Calculated properties

CCSD(T)//ωB97X-D3(BJ) gives the gas-phase dissociative electron attachment e⁻ + AlMe2(CH2tBu) → AlMe(CH2tBu) + CH3⁻ (remark: not checked against measurements) a thermodynamic threshold (T = 0 K) of 3.47 eV.
r2SCAN predicts that the In(Ga)–Ti(Ga) pair in β-gallia [No. 12] (charge state +1, at the Ga site coordinated by 6 O at 1.94–2.07 Å) (remark: such values missed their lab check, which had only other elements) has an initial-state Ga 2p core-level shift (CLS, binding-energy scale) from pristine bulk for one atom in the shell 4.6 Å from the defect center, higher in value of the shell's 2 site classes of 0.46 eV.
r2SCAN gives vacancy-mediated Cd diffusion in tetragonal Ti2N (dititanium nitride) [No. 136] (on the Ti sublattice, in a pair with one Ti vacancy) (remark: this method missed its lab check) an Ea for diffusion at constant cv of 1.34 eV.
r2SCAN predicts that polar orthorhombic (Pca21) Hf0.5Zr0.5O2 with Ca on 6.25% of the cation sites and compensating vacancies on 3.12% of the O sites (coherent with the (001) plane of the polar phase at +2% biaxial strain, in its own most stable orientation, one SQS supercell (Hf15Zr15Ca2O62)) (remark: not checked against measurements) has a total energy relative to the ferroelectric orthorhombic (Pca2_1) film of -17.6 meV per formula unit.